Computed values

According to HSE06 hybrid DFT, the N(O) defect in tetragonal BaIn2O4 (I4_1/amd, tetragonal) (1/16 substitution) (remark: doubtful: it includes the strain energy of another functional's geometry) has an energy of substitution of 4.8 eV.

At the DFT-LDA level, the S(Se) defect (6-fold site) in rhombohedral Bi3Se4 (R-3m, rhombohedral) (1/16 substitution) shows an energy of substitution of -0.1 eV.

According to HSE06 hybrid DFT, the La(Ca) defect in orthorhombic Ca2Pd4Ge3Si (C222, orthorhombic) (1/6 substitution) has an energy of substitution of -1.2 eV.

According to rVV10, the Se(In) defect in Bi2Te3-type In2Te3 (R-3m, rhombohedral) (1/14 substitution) has an energy of substitution of 0.9 eV.

At the DFT-LDA level, the Bi(W) defect in trigonal WMo3Se7Te (P3m1, trigonal) (1/4 substitution) (remark: doubtful: it includes the strain energy of another functional's geometry) shows an energy of substitution of 4.9 eV.

According to BEEF-vdW, the Ga(B) defect in tetragonal Sc2Rh4Cu2B (I4/mmm, tetragonal) (1/4 substitution) (remark: doubtful: it includes the strain energy of another functional's geometry) has an energy of substitution of 2.0 eV.

According to PET-OMat-S (machine-learned potential), the Mn(Nb) defect (site 1 of 2) in triclinic Nb3Ni5Sb5 (P1, triclinic) (1/6 substitution) has an energy of substitution of 0.9 eV.

According to r2SCAN+D4+SOC, the As(Se) defect in rhombohedral InSbSe2 (R-3m, rhombohedral) (1/14 substitution) (remark: doubtful: it includes the strain energy of another functional's geometry) has an energy of substitution of 0.5 eV.

At the r2SCAN meta-GGA level, the Ag(Ru) defect in cubic Ta3Ru (Fm-3m, cubic) (1/8 substitution) (remark: doubtful) shows an energy of substitution of 2.6 eV.

According to r2SCAN+SOC, the Ta(Ti) defect in tetragonal TiV5Pd2 (P-4m2, tetragonal) (1/4 substitution) has an energy of substitution of 0.5 eV.

According to DFT-LDA, the S(As) defect (site 3 of 5) in monoclinic In4Al4As5Sb3 (Cm, monoclinic) (1/10 substitution) (remark: doubtful: it includes the strain energy of another functional's geometry) has an energy of substitution of -0.4 eV.

According to DFT-LDA, the Sb(As) defect (site 5 of 5) in monoclinic In5Al3P3As5 (Pm, monoclinic) (1/10 substitution) (remark: doubtful: it includes the strain energy of another functional's geometry) has an energy of substitution of 0.6 eV.